Simulation summary

When the reaction WSF(g) → WF(g) + S(g) is calculated with CCSD(T)//ωB97X-D3(BJ) (remark: not checked against measurements), the bond dissociation energy at 0 K is 5.69 eV. We ran HSE06 hybrid DFT on V_N defect in the interface region of Al$_2$O$_3$ on GaN(0001) (1.5-Å depth in GaN relative to interface 1, (0001) (Ga-polar) GaN face adjoining Al$_2$O$_3$, bonded to 4 Ga atoms) (remark: one site in one model; this method missed its lab check) and found that its isotropic Ga-69 hyperfine coupling of the atom with the most spin (charge state 0) is 978.1 MHz. We ran r2SCAN meta-GGA on a C dangling bond (backed by three Si, a C adatom over a second-layer C) with added F near the interface of SiO2 on the polar faces of 4H-SiC (0.4 Å into a-SiO$_2$ from interface 1 (a-SiO$_2$ on Si-face (0001) 4H-SiC)) (remark: one site in one model; the site was built around H, so may be tight; a lower structure may be missing; not checked against measurements) and found that its passivation reaction energy (negative if exothermic) exchanging atoms with F2 molecules (Fermi level at mid-gap of 4H-SiC) is -3.21 eV and its passivation reaction energy (negative if exothermic) from HF, releasing 1/2 H2 (Fermi level at mid-gap of 4H-SiC) is -0.39 eV. When the reaction HCN* → CH* + N* on Ni/Si-terminated NiSi(111) is calculated with harmonic transition-state theory on r²SCAN+rVV10//rev-vdW-DF2 (remark: the same calculation in rev-vdW-DF2 missed its lab check on barriers), the log10 of the forward rate constant in s⁻¹ (200 °C) is -1.6, the log10 of the forward rate constant in s⁻¹ (300 °C) is 1.0, the log10 of the forward rate constant in s⁻¹ (400 °C) is 2.9, the log10 of the backward rate constant in s⁻¹ (300 °C, per site at unit coverages) is -0.2 and the log10 of the reaction probability per collision from the gas (300 °C) is 0.0. When zinc-blende-type AlN alloyed with Y at a cation fraction of 4.17% (zero external stress, random alloy modelled by one Al$_{46}$Y$_2$N$_{48}$ SQS) is calculated with DFT-LDA (remark: the same calculation in HSE06 missed its lab check), the calculated band gap (counting any defect levels) is 3.04 eV. When CH$_3$NC(CH$_3$)NCH$_2$ on Al-terminated θ-CuAl$_2$(001) is calculated with rev-vdW-DF2, the zero-point energy change on adsorption is 0.07 eV, the net Bader charge on the adsorbate is -1.77 e, the work function change on adsorption (one adsorbate per 1.46 nm²) is -0.84 eV and the highest harmonic wavenumber of the adsorbate is 3071 cm-1. When the Ruddlesden–Popper (RP) compound Sr$_2$HfO$_4$ ((001) film, +2% epitaxial strain, P42/ncm phase, ideal RP cell axes, a ≤ b) is calculated with DFT (PBEsol) (remark: the same calculation in PBEsol on the r2SCAN+rVV10 structure missed its lab check), the optical permittivity along a is 4.08, the optical permittivity along b is 4.08 and the optical permittivity along c is 4.03. We ran transition-state theory on optB88-vdW//r²SCAN+rVV10 on the reaction HfCl4 → HfCl3* + Cl* at a full inhibitor layer of acetylacetone (enol) (bound by Hacac → C5H7O2* + ½ H2; 2.7 per nm²), less one molecule per cell, on bare W(110) (1.48 nm² cell, gas at 10 Pa) (remark: not checked against measurements; with estimated vibrations) and found that its Arrhenius activation energy of the reaction from the adsorbed state (250 °C) is 0.18 eV, its log10 of the rate constant of the reaction from the adsorbed state in s⁻¹ (250 °C) is 11.4, its log10 of the reverse rate constant in s⁻¹ (250 °C) is 12.3 and its log10 of the forward rate per site in s⁻¹, ignoring the reverse reaction (250 °C) is 4.1. We ran r2SCAN meta-GGA on an O atom (bonded to 3 In; 3.35 Å from the defect) at interstitial H (charge -1; as H on metal; nearest metals Zn at 1.6 Å, In at 2.0 Å, Zn at 3.2 Å, Zn at 3.3 Å and In at 3.7 Å) in low-density amorphous InGaZnO$_4$ (5.53 g/cm³) (remark: such values missed their lab check; a learned potential made the glass; usually not the lowest form at this charge) and found that its quadrupole coupling C_Q of ¹⁷O is 3.42 MHz and its field-gradient asymmetry η is 0.33. When the reaction CH2N* → CH2* + N* on Si-terminated NiSi2(111) is calculated with optB88-vdW//rev-vdW-DF2 (remark: not checked against measurements), the reaction energy (each species adsorbed separately) is 0.79 eV. We ran DFT-LDA on polar orthorhombic Hf$_{0.5}$Zr$_{0.5}$O$_2$ with Sn substituting for 18.8% of the cations (fully relaxed, one Hf$_{13}$Zr$_{13}$Sn$_6$O$_{64}$ SQS, lowest unconstrained polarization switching pathway found for 32 f.u.) (remark: not checked against measurements; the saddle is unconfirmed) and found that its switching barrier is 37.6 meV per formula unit. When wurtzite-structure GaN containing 4.17 at.% zinc and 2.08 at.% tantalum relative to total cations (zero external stress, random alloy modelled by one Ga$_{45}$Zn$_2$TaN$_{48}$ SQS) is calculated with r²SCAN+rVV10, the mean Born effective charge of Ga (perpendicular to c) is 2.65 e, the mean Born effective charge of Ga (along c) is 2.79 e, the mean Born effective charge of Zn (perpendicular to c) is 1.89 e, the mean Born effective charge of Zn (along c) is 2.01 e, the mean Born effective charge of Ta (perpendicular to c) is 3.63 e and the mean Born effective charge of Ta (along c) is 4.28 e. When V_O near the a-HfO$_2$/a-InGa$_3$Zn$_2$O$_8$ interface (0.9 Å into the amorphous HfO2 from interface 2, total charge +1, reaction: H in the O vacancy → the vacancy + H on a nearby anion) is calculated with HISS (remark: one path at one site in one model; the products have a lower arrangement; not checked against measurements), the reverse barrier is 0.14 eV and the reaction energy (final less initial state) is 1.64 eV. When aqueous [Ce(OH)(H2O)7]³⁺ (dodecahedral, singlet) is calculated with B3LYP-D4/C-PCM with no outer waters, the highest harmonic wavenumber is 3826 cm-1. We ran rev-vdW-DF2//r²SCAN+rVV10 on SiH3Me adsorbed on hydroxylated α-Al2O3(0001), with 15.3 bridging OH per nm² (molecular adsorption, coverage 0.73 nm⁻²) (remark: not checked against measurements) and found that its adsorption energy (negative if bound) is -0.34 eV. When a Ga atom (bonded to 4 O at 1.80 to 1.85 Å) in amorphous In-Ga-Zn-O (In:Ga:Zn = 1:3:2) (defect-free, melt-quenched sample 7) is calculated with LAK on r²SCAN geometries (remark: such values missed their lab check; a learned potential made the glass), the quadrupole coupling C_Q of ⁷¹Ga is -9.0 MHz. We ran r²SCAN-D4//ωB97X-D3(BJ) on the gas-phase electron-impact dissociative ionization e + ZnCl(NH$_2$) → ZnCl⁺ + NH$_2$ + 2e (remark: not checked against measurements) and found that its thermochemical threshold energy at 0 K is 12.46 eV. When an In atom (neighbours O at 2.08, 2.16, 2.17, 2.21 and 2.26 Å; H at 1.98 Å; nearest metal In at 3.30 Å; 1.98 Å from the defect) at an O vacancy holding one H (charge +1; as H on metal; the missing O was bonded to 3 In; nearest metals In at 2.0 Å, In at 2.2 Å, In at 2.5 Å, In at 3.2 Å and In at 3.7 Å) in amorphous In$_2$O$_3$ (a-In$_2$O$_3$) is calculated with r2SCAN meta-GGA (remark: such values missed their lab check, which had only other elements; a learned potential made the glass), the quadrupole coupling C_Q of ¹¹⁵In is 162 MHz and the field-gradient asymmetry η is 0.59. When monoclinic (P21/c) Hf0.5Zr0.5O2 with Ba on 3.12% of the cation sites and compensating vacancies on 1.56% of the O sites (clamped to the polar phase's (001) plane at -1% biaxial strain, in its own lowest orientation, one quasi-random Zr16Hf15BaO63 cell) is calculated with DFT (PBEsol) (remark: not checked against measurements), the mean static permittivity (at fixed strain) is 19.3, the static permittivity normal to the film (at fixed strain, with its long axis along the film's normal and its twofold axis in the film's plane) is 16.5, the mean optical permittivity is 5.15, the lowest principal static permittivity (at fixed strain) is 16.0, the middle principal static permittivity (at fixed strain) is 20.7 and the highest principal static permittivity (at fixed strain) is 21.0. We ran PBE0-D3(BJ)/SMD//B3LYP-D4 on the aqueous oxidation of the Si-Si bond of SiH-Si at a corner of a ten-atom cage cut from silicon and capped with H, as on a (111) face (a cluster model of silicon) by HO2⁻ (microsolvated by 3 additional H2O, c(etchant) = 1 mol/L, oxidation in multiple steps) (remark: this method missed its lab check) and found that its Gibbs energy of the reactant complex relative to the separated reactants (25 °C) is 36.3 kJ/mol, its Gibbs energy of the first transition state relative to the separated reactants (Si-O forms, 25 °C) is 37.4 kJ/mol, its Gibbs energy of the intermediate relative to the separated reactants (with the bond whole, 25 °C) is 17.3 kJ/mol, its Gibbs energy of the second transition state relative to the separated reactants (Si-O forms, Si-Si breaks and O-O breaks, 25 °C) is 40.5 kJ/mol and its Gibbs energy of the product complex relative to the separated reactants (25 °C) is -438.1 kJ/mol. We ran PBE0-D3(BJ)//ωB97X-D3(BJ) on the gas-phase ion-pair formation e⁻ + SiMeBr → SiBr⁺ + CH3⁻ + e⁻ (remark: not checked against measurements) and found that its thermochemical threshold energy at 0 K is 10.47 eV. We ran LAK on r²SCAN geometries on a metal with a share of the trapped electrons at an O vacancy holding one H (charge -1; with two electrons trapped on metals) in amorphous Ga-Zn-O with Ga:Zn = 1:2 (remark: such values missed their lab check; a learned potential made the glass; some sites may ionize in a larger cell; some sites include a lasting rearrangement of the glass; most sites are probably less stable than at charge +1) and found that its size of the quadrupole coupling C_Q of ⁶⁷Zn (mean over 6 sites where that is Zn) is 23.7 MHz, its size of the quadrupole coupling C_Q of ⁶⁷Zn (lowest of 6 sites where that is Zn) is 13.8 MHz, its size of the quadrupole coupling C_Q of ⁶⁷Zn (highest of 6 sites where that is Zn) is 44.7 MHz and its scatter (1σ) of the size of the quadrupole coupling C_Q of ⁶⁷Zn (over 6 sites where that is Zn) is 11.0 MHz. When Ir4 on S-deficient monolayer MoS$_2$ (freestanding, one S vacancy per 16 top S sites) (lowest-energy structure found, unreacted with the surface) is calculated with HSE06+D3(BJ)//r²SCAN+rVV10 (remark: the same calculation in r2SCAN+rVV10 missed its lab check; each separated part has a vacancy of its own), the binding energy per atom against isolated adatoms (positive if bound) is -0.30 eV and the energy to split into adsorbed clusters of 2 and 2 atoms is 1.26 eV. We ran PBE0-D3(BJ)//ωB97X-D3(BJ) on the gas-phase reaction WF6 + Si(NH2)(OSiH3)3 → W(NHSi(OSiH3)3)F5 + HF (second reactant: a molecular model of an amino group on oxide; surface modeled: silicon oxynitride) (remark: not checked against measurements) and found that its activation enthalpy at 298 K (from separated reactants, singlet path) is 85.7 kJ/mol. When an O atom (bonded to 3 Hf at 2.07 to 2.10 Å; 2.8 Å from the defect's centre; 3.2 Å into the monoclinic HfO2 from the interface) at an O vacancy with added 2 H (charge 0; 1.2 Å into the monoclinic HfO2 from the interface) in a stack of (001)-oriented monoclinic HfO$_2$ on amorphous SiO$_2$ is calculated with PBEsol ΔSCF on HSE06 geometries (remark: atoms' shifts narrowly missed their lab check; one small model of the interface), the core-level O 1s binding-energy shift (relative to the mean line inside the monoclinic HfO2 without the defect) is 0.04 eV, the initial-state part of the O 1s shift (relative to the mean line inside the monoclinic HfO2 without the defect) is 0.07 eV and the final-state (screening) part of the O 1s shift (relative to the mean line inside the monoclinic HfO2 without the defect) is -0.03 eV. We ran r2SCAN meta-GGA on N on O's site in amorphous In-Ga-Zn oxide (In:Ga:Zn = 2:3:1) (charge 0, with N bonded to Ga at 1.90 Å, In at 2.18 Å, In at 2.23 Å) (remark: a learned potential made the glass) and found that its Bader charge of that N is -1.16 e. We ran DFT (PBEsol) on the band of the symmetric B-H stretch of BH2 bonded to Si (one mode per cell) at the reacting site after the step BH3(g) → BH2* + H* (at an adatom and the nearest rest atom (bare Si and bare Si)) on clean Si(111)-2×2 with adatoms (1.5 nm² cell) (remark: the product may have lower forms) and found that its harmonic wavenumber is 2482 cm-1. When an isolated pair of neutral As and Tl atoms (lowest electronic state found, classical scattering by the repulsive part of the potential, by centre-of-mass energy) is calculated with scalar-relativistic LDA (remark: not checked against measurements), the momentum-transfer cross section (at 100 eV) is 4.86 Å², the momentum-transfer cross section (at 300 eV) is 3.20 Å², the momentum-transfer cross section (at 1000 eV) is 1.84 Å² and the momentum-transfer cross section (at 3000 eV) is 1.01 Å². We ran HISS on an Ir interstitial defect (Ir$_{\mathrm{i}}$) in β-Si$_3$N$_4$ (spin-polarized, total moment 1 μB at charge state -2 and 0 μB at charge state -3, not the lowest-energy structure but a metastable one at charge state -3) (remark: one charge is never the lowest (negative U); such values missed their lab check) and found that its relaxation energy (charge -2, from the geometry of charge -3) is 0.72 eV, its Huang Rhys factor (charge -2, from the geometry of charge -3) is 9.9, its effective phonon energy (charge -2, along the -2/-3 configuration coordinate) is 61 meV, its relaxation energy (charge -3, from the geometry of charge -2) is 0.82 eV, its Huang Rhys factor (charge -3, from the geometry of charge -2) is 10 and its effective phonon energy (charge -3, along the -2/-3 configuration coordinate) is 69 meV. We ran rev-vdW-DF2 on r²SCAN+rVV10 geometries on one sodium atom on a free-standing, defect-free hexagonal BN monolayer (remark: the same calculation in r2SCAN+rVV10 missed its lab check) and found that its binding energy (at its deepest site, against the free atom, positive if bound) is 0.15 eV and its energy relative to the free atom (at the transition state for passing through) is 9.11 eV. When the gas-phase dissociative ionization e⁻ + TiCp(NH2)2 → Ti(NH2)2⁺ + Cp + 2 e⁻ is calculated with ωB97M-V//ωB97X-D3(BJ) (remark: not checked against measurements), the thermochemical threshold energy at 0 K is 10.54 eV. When the gas-phase dissociative ionization e⁻ + Si(O)H(OH) → SiH(OH)⁺ + O + 2 e⁻ is calculated with CCSD(T)//ωB97X-D3(BJ) (remark: not checked against measurements), the thermochemical threshold energy at 0 K is 15.04 eV.